First-principles data

crystal	symmetry	system	functional	result
Ba2MgIn3	Cm	+1.5% biaxial strain in the (001) plane	HISS	density of states within about 0.2 eV of the Fermi energy 0.412 states/eV per atom; E(ε) − E(0) 3.451 meV atom⁻¹; average in-plane stress (σxx + σyy)/2 (tensile > 0) 1.056 GPa
Mg3MoP4	Pmn21	-1% uniaxial strain along [100]	HSE06 hybrid DFT	calculated band gap 1.25 eV
Bi3Mg4Sr2Sb	Amm2, No. 38	-	r2SCAN meta-GGA	highest Γ-point phonon frequency of the simulation cell 298.0 cm⁻¹; ΔH_mix relative to SrMg2Bi2 (I4/mmm) and SrMg2Sb2 (I4/mmm) 1.011 meV atom⁻¹
Zn4AgAu2	R-3m, No. 166	-	DFT (PBEsol)	bulk modulus B 112 GPa
Ga6P5Sb	P3m1, No. 156	-	GFN1-xTB (tight binding)	second-order elastic constant C44 26.34 GPa; ν (Hill average) 0.330; Vickers hardness predicted by an empirical model 3.872 GPa; longitudinal sound speed in the polycrystalline material 4.970 km/s; polycrystalline shear wave velocity 2.503 km/s; Debye temperature from elastic constants 291.7 K
Au2Pt	I4/mmm, No. 139	-	HSE12+SOC	density of states within about 0.2 eV of the Fermi energy 0.306 states/eV per atom; mean magnitude of the group velocity on the Fermi surface 10.94 10⁵ m/s
In2Pt2CdMg	P-4m2, No. 115	-2% (001) biaxial strain	r2SCAN meta-GGA	calculated band gap 0.00 eV
Cd4Hg2S4TeSe	P1	-	PET-MAD-S 1.6 (machine-learned potential)	bulk modulus B 51 GPa